| compound | space group | case | functional | remark | result |
|---|---|---|---|---|---|
| cubic K2TaAlO6 | Fm-3m, no. 225 | -4.5% uniaxial strain along [001] | PET-OMat-S (machine-learned potential) | - | volume 12.1 Å³ per atom |
| rhombohedral Sr3Sb2O4Te2 | R-3m, no. 166 | - | r2SCAN+D3(BJ) | doubtful: it includes the strain energy of another functional's geometry | enthalpy of formation -1.78 eV per atom |
| Co4Pd3Ni | Immm | - | SevenNet-l3i5 (machine-learned potential) | - | modulus of rigidity (Hill average) 60.98 GPa; Young's modulus (Voigt–Reuss–Hill average) 165.2 GPa; Voigt-Reuss-Hill Poisson ratio ν_VRH 0.354; polycrystalline P-wave velocity 5.180 km s⁻¹; transverse wave speed c_T in a polycrystalline solid 2.460 km s⁻¹; θ_D from elastic constants 353.7 K |
| orthorhombic TiNbMo5 | Fmm2, no. 42 | -1% uniaxial strain along [010] | r²SCAN | - | maximum first-shell bond length around titanium 3.287 Å; average lateral strain 0.334 % |